First-principles data

compound	space group	method	shear modulus [GPa]	Young's modulus [GPa]	Poisson ratio	density [g/cm³]	hydrostatic bulk modulus [GPa]	universal anisotropy index
Pd7Al2Sn	I4/mmm	r2SCAN	46.2	126	0.36	9.50	152	0.24